First-principles data

triclinic HgPSeS₂ (P1̄, no. 2) / rev-vdW-DF2 / net moment: 0.00 μB/atom
LiSr2Zn2Ga (P-6m2) / DFT-r2SCAN / net moment: 0.00 μB/atom
LiPt4Ga8 (Pm-3m) / DFT-r2SCAN / net moment: 0.00 μB/atom
rhombohedral Ca₄BiAsI₂ (R3̄m, no. 166) / DFT-PBEsol / net moment: 0.00 μB/atom